{"compound": "ZrSn3Se8", "space_group": "P-3m1", "system": "+3.38% shear strain between [11-20] and [0001]", "method": "SCAN+rVV10", "theoretical direct gap E_g,dir [eV]": 0.447}
{"compound": "C8H7NO2", "space_group": "P21", "system": "at 0.5 GPa", "method": "GW (G0W0 from r²SCAN)", "theoretical direct gap E_g,dir [eV]": 4.667}
{"compound": "Hf2Zr2Se7Te", "space_group": "Pm", "system": "ε_[100] = -0.75%, uniaxial", "method": "B3PW91", "theoretical direct gap E_g,dir [eV]": 0.908}
{"compound": "SbAsTe3", "space_group": "P21/m", "method": "GLLB-SC", "theoretical direct gap E_g,dir [eV]": 0.794}
{"compound": "AgAlGeSe4", "space_group": "I-4", "method": "DFT-r2SCAN", "theoretical direct gap E_g,dir [eV]": 1.926}
{"compound": "mercurous fluoride (HgF)", "space_group": "I4/mmm", "method": "RS-DDH", "theoretical direct gap E_g,dir [eV]": 4.085}
{"compound": "C6H2B2Cl2O4", "space_group": "P-1", "method": "DD-RSH-CAM", "theoretical direct gap E_g,dir [eV]": 6.409}
{"compound": "Pb4Cu4TeSSe4", "space_group": "P-1", "system": "in the unit cell of Ba4Cu4TeSSe4", "method": "PBEsol0", "theoretical direct gap E_g,dir [eV]": 1.129}
{"compound": "PbCdSTe", "space_group": "R3m", "method": "AM05", "remark": "doubtful: the gap is so narrow that the bands may be crossed or inverted", "theoretical direct gap E_g,dir [eV]": 0.578}
{"compound": "α-Bi2SeO5", "system": "shear strain of +5.4% between the [001] and [100] directions", "method": "rVV10", "theoretical direct gap E_g,dir [eV]": 2.754}
{"compound": "SiC", "space_group": "P3m1", "system": "-2% biaxial strain in the (11-20) plane", "method": "GW (G0W0 from r²SCAN)", "theoretical direct gap E_g,dir [eV]": 4.007, "experimental value": "unstrained SiC (3C, F-43m): smallest direct gap = 6.0 eV (298 K)"}
{"compound": "Bi2TeO6", "space_group": "Cmce", "system": "under biaxial strain of -1% in the (100) plane", "method": "DFT-HSE06", "theoretical direct gap E_g,dir [eV]": 2.853}
{"compound": "Pb2Cd2S3Te", "space_group": "Amm2", "method": "DFT-r2SCAN", "theoretical direct gap E_g,dir [eV]": 1.339}
{"compound": "C14H14B2N2O12Pt", "space_group": "P-1", "system": "pressurized to 4.5 GPa", "method": "DSH", "theoretical direct gap E_g,dir [eV]": 4.585}
{"compound": "Na2ZnSiS4", "space_group": "Pc", "method": "DFT-r2SCAN", "theoretical direct gap E_g,dir [eV]": 4.001}
{"compound": "KNaPH", "space_group": "P3m1", "system": "uniaxial strain ∥ [11-20]: +3%, transverse dimensions constant", "method": "r²SCAN+D3(BJ)", "theoretical direct gap E_g,dir [eV]": 1.727}